rev-vdW-DF2 predicts that the band of the O-H stretch of weakly hydrogen-bonded OH bonded to Si (the lower in wavenumber of 2 such; one mode per cell) at the reacting site before the step O-HfI3* + H2O → O-HfI2(OH)* + HI (earlier: HfI4 binds at O-H and loses I as HI) on SiO₂(101) (α-cristobalite, 4.9 single silanols/nm²) (1.6 nm² supercell) (remark: not checked against measurements) has an out-of-plane IR intensity per cell of 130 km/mol.